DFT results

Within PBE+U, rhombohedral MgLa2CrO6 (R-3) is found to have a net spin moment of 0.20 μ_B/atom.

Ga2AlNAs2 (I-4m2) was studied in PET-OMAD-S (machine-learned potential), where its formation energy per atom equals -0.21 eV/atom.

Ga2CS (P3m1) (+2.4% biaxial strain in the (10-10) plane) was studied in PET-MAD-S 1.6 (machine-learned potential) (remark: without LO-TO splitting), where its highest optical phonon frequency at Γ equals 624 cm^-1.

Within GGA-PBE, hexagonal Ti2Mn2GaC3 (P63/mmc) is found to have an average volume per atom of 10.7 Å^3/atom.